We ran DFT (r2SCAN) on the (100) surface plane of orthorhombic calcium manganite and found that its γ_surf is 1.36 J/m^2.
We ran DFT (r2SCAN) on Ba4Lu3HO7I2 (space group P2_1, monoclinic) and found that its mass density is 6.74 g/cm3 and its cohesive energy Ec is 5.66 eV/atom.
We ran DFT (r2SCAN) on the (11-20) surface of SrCaAlTaO6 (space group R3) and found that its γ_surf is 1.63 J/m^2.
When BiSb4Te2 (space group C2/m, monoclinic) is calculated with r2SCAN+D4, the E_form is -0.08 eV/atom.
When CsTi24O6N21 (space group C2/m, monoclinic) is calculated with DFT (r2SCAN), the net spin moment is 0.00 μB/atom.
When the (401) surface plane of SnNbO4 (space group Cm, monoclinic) is calculated with DFT (r2SCAN), the γ_surf is 0.72 J/m^2.
We ran DFT (r2SCAN) on In8Ga3N11 (space group P21) and found that its mass density is 6.76 g/cm3, its formation energy with respect to competing phases is 15 meV per atom and its cohesive energy Ec is 3.89 eV/atom.
When Li4Mg2Mn2Sc3AlO12 (space group P2, monoclinic) is calculated with r2SCAN+U, the shear modulus G is 94 GPa and the Young's modulus is 232 GPa.
We ran hybrid DFT (HSE06) on nickel orthovanadate (space group P4_332, cubic) and found that its E_form is -2.02 eV/atom.
We ran r2SCAN+rVV10 on GaRhSe3 (space group R3m, rhombohedral) and found that its interlayer sliding barrier is 2.61 meV/Å².
We ran DD-r2SCANH with spin-orbit coupling on β′-molybdenum trioxide and found that its offset of the lowest direct gap above the band gap computed with DD-r²SCANH is 0.00 eV.
We ran DFT (r2SCAN) on the (211) surface plane of SrInNb2O6 (space group Fm-3m, cubic) and found that its workfunction is 3.55 eV.
When chalcopyrite GaAlAs2 is calculated with DFT (r2SCAN), the volume is 22.8 Å3/atom.
We ran DFT (r2SCAN) on the (101) surface plane of sodium molybdate (space group P-1, triclinic) and found that its γ_surf is 0.39 J/m^2.
We ran DFT (PBEsol) on cubic BaOsO3 and found that its E_form is -1.77 eV/atom.
We ran r2SCAN+rVV10 on the (010) surface plane of InAl2Sb3 (space group Cc, monoclinic) and found that its γ_surf is 0.66 J/m^2.
When the (10-11) surface plane of Ag4CrSn3Te8 (space group R-3m, rhombohedral) is calculated with DFT (r2SCAN), the γ_surf is 0.34 J/m^2.
We ran DFT (r2SCAN) on the (10-10) surface of Mo2GaC MAX phase (space group P63/mmc) and found that its γ_surf is 1.69 J/m^2.
We ran DFT (r2SCAN) on the (130) surface of Ti4N5H (space group I4) and found that its r2SCAN molecular adsorption energy of NH3 is -0.96 eV.
We ran DFT (r2SCAN) on Ba2Sr2CdSc2HfO8Te2 (space group I-4m2) and found that its mass density is 6.11 g/cm3, its formation energy with respect to competing phases is 8 meV per atom and its cohesive energy Ec is 5.86 eV/atom.
When Sr7Pb2Nb2N6 (space group C2, monoclinic) is calculated with DFT (r2SCAN), the volume is 23.7 Å3/atom.
When NaAu3TiTe4 (space group P-43m, cubic) is calculated with r2SCAN+rVV10, the bulk elastic modulus is 43 GPa.
We ran DFT (r2SCAN) on Pt2Cu3Sn4Sb2 (space group P-3m1, trigonal) and found that its net spin moment is 0.00 μB/atom.
When VO2F·H2O (space group P1, triclinic) is calculated with r2SCAN+rVV10, the E_form is -1.98 eV/atom.
We ran HSE06, of the electrons alone, at long wavelengths on ThZr2O6 (space group C2/m, monoclinic) and found that its optical anisotropy Δn is 0.077 and its refraction index is 1.980.
We ran DFT (r2SCAN) on Pu4MnFe3Si4 (space group P-42m, tetragonal) and found that its E_form is -0.42 eV/atom.
We ran DFT (r2SCAN) on Hf9N10H2 (space group P-3m1, trigonal) and found that its volume is 11.2 Å3/atom.
When CaAg16In15Se16S15At (space group P1, triclinic) is calculated with HSEsol, the volume is 26.0 Å3/atom.
We ran DFT (r2SCAN) on In(TeO4)(OH) (space group P-1, triclinic) and found that its volume is 14.7 Å3/atom.
When HfZr2Pd2 (space group P4/nmm, tetragonal) is calculated with DFT (PBEsol), the shear modulus G is 56 GPa and the Young's modulus is 148 GPa.
When the (211) surface of Ba4Ag3Si20 (space group Pm-3n) is calculated with DFT (r2SCAN), the γ_surf is 0.88 J/m^2.
We ran DFT (r2SCAN) on BaSrO2 (space group R-3m, rhombohedral) and found that its mass density is 5.57 g/cm3, its formation energy with respect to competing phases is 23 meV per atom and its cohesive energy Ec is 5.21 eV/atom.